First-principles data

| formula | space group | system | method | remark | result |
|---|---|---|---|---|---|
| aqueous-phase reaction of HF, aided by H3O⁺, with the silicon nitride model compound Si(NHSiH3)(NH2)2-NH2 to break the Si–N bond | - | 3 further explicit waters, etchant at 1 mol/L, its parts already together, associative path | ωB97M-V/C-PCM//B3LYP-D4 | this method missed its lab check; in ωB97M-V/SMD it lies below a neighboring minimum, so is no barrier from that side | free energy of the second transition state (2 hydrogen transfers) with respect to the isolated reactants at 25 °C -59.3 kJ mol⁻¹ |
| bulk solid Ga2O3 | C2/m | etch reaction 1/2 Ga2O3(s) + 3 HCl(g) + pyridine(g) → GaCl3(py)(g) + 1.5 H2O(g) (py = pyridine) | HSE06-D3(BJ)//r2SCAN+rVV10 | only r2SCAN+rVV10 has a lab check's verdict | ΔE_overall per atom removed -1.65 eV |
| CoCp(CO)2 adsorbed on amorphous SiO2 with 4.1 Si-CH3 per nm² | - | coverage 0.69 per nm², intact | r2SCAN+rVV10 | one small patch, and a learned potential made the glass | nearest nonbonded approach of adsorbate Co to surface H 2.85 Å; largest change in Co-C bond length on adsorption 0.054 Å; largest Δr(C–C) upon adsorption -0.033 Å |
| CH3CH2CH3(ads) → CH3CH2CH2(ads) + H(ads) on Si-terminated RhSi(011) (MnP type, axes b < a < c) | - | - | harmonic transition-state theory on r2SCAN+rVV10//rev-vdW-DF2 | the same calculation in rev-vdW-DF2 missed its lab check on barriers | base-10 logarithm of the forward reaction rate constant in s⁻¹ at 200 °C 1.0; base-10 logarithm of the forward reaction rate constant in s⁻¹ at 300 °C 2.8; base-10 logarithm of the forward reaction rate constant in s⁻¹ at 400 °C 4.1; base-10 logarithm of the per-site reverse rate constant in s⁻¹ at 300 °C and unit coverages 0.1; log10 of the reactive sticking coefficient at 300 °C -8.9 |
| first transition state in the aqueous cleavage of the Si-F bond of Si(OH)3-F by water (helped by F⁻) | - | 3 further explicit waters, etchant at 1 mol/L, associative path; at this point: Si-O forms | B3LYP-D4/C-PCM | - | interatomic distance r(Si-F) for the bond to the departing group 1.657 Å; magnitude of the imaginary vibrational frequency 126 cm⁻¹; incipient Si–O bond length 2.203 Å; attack angle relative to the bond to the leaving group 175 degrees |
| amorphous InGaZnO4 (cooled at 3 K/ps) | - | O atom (neighbours Ga at 1.87 Å (which has 4 O), Zn at 1.89 Å (4 O), Zn at 1.94 Å (4 O); 2.39 Å from the defect) at interstitial H (charge 0; as H on metal; nearest metals Zn at 1.8 Å, Ga at 2.2 Å, Zn at 2.4 Å, Zn at 2.6 Å and Ga at 2.7 Å) | LAK on r2SCAN geometries | a learned potential made the glass; this form is never the stable one in HSE06 | local s spin magnetization inside the PAW sphere 0.004 electrons; on-site p spin magnetisation within the PAW radius 0.131 electrons |
| acetic acid adsorbed on bare C54-TiSi2(001) | - | coverage 0.64 per nm², intact | rev-vdW-DF2 | the thin slab distorts; the surface is metastable, as it has a lower form | length of the shortest adsorbate-to-surface O-Ti bond 2.17 Å |
| RuAl | Pm-3m, No. 221 | vacancy-assisted iron migration, on Ru's site, paired with a vacancy of Ru | PBEsol on r2SCAN geometries | not checked against measurements; an upper bound; activation energies built on it missed their lab check | 3D migration barrier 2.34 eV; peak energy of the highest impurity–vacancy exchange step, measured from the most strongly bound impurity–vacancy pair 2.04 eV |
| initially bare C-type (bixbyite) In2O3(111) after HCl adsorption to a surface coverage of 1.7 per square nanometer | - | 1.78 nm² cell | r2SCAN+rVV10 | from a provisional projection | mean ICOHP per Cl-In bond, added Cl with 2 In neighbors -2.76 eV; mean Cl-In bond order (ICOBI) for added Cl bonded to 2 In 0.38 |
| oxidation of the Si-Si linkage in SiH2(OH)-SiH3 (a molecular model of silicon) in aqueous media with H2O2 as the oxidant | - | 3 further explicit waters, etchant at 1 mol/L, multistep oxidation | ωB97M-V/SMD//B3LYP-D4 | this method missed its lab check; the change with temperature is unreliable | overall free-energy barrier ΔG‡ (80 °C, largest climb from the reactants or any earlier minimum) 99.8 kJ mol⁻¹; lg(k/s⁻¹) per bond from Eyring theory at 80 °C and c(etchant) = 1 mol/L -1.9 |
| amorphous In-Ga-O with In:Ga = 1:1 | - | O atom (bonded to 2 In and 1 Ga at 1.85 to 2.13 Å), defect-free, quenched sample 2 | r2SCAN with semicore states | such values missed their lab check; a learned potential made the glass | electric quadrupole coupling constant C_Q of the O-17 nucleus 5.36 MHz |
| all-amorphous HfO2-on-SiO2 stack | - | Hf atom (bonded to 6 O at 1.95 to 2.59 Å; 4.6 Å from the defect's centre; 1.7 Å into the amorphous HfO2 from the interface) at interstitial H (charge +1; 1.7 Å into the amorphous SiO2 from the interface) in a stack | HSE06 ΔSCF | atoms' shifts narrowly missed their lab check; one small model of the interface; the frozen core made Hf's shifts 21% too large in test molecules | Hf 4f XPS peak shift toward higher binding energy from the average position inside the amorphous HfO2 before the defect is introduced 0.50 eV |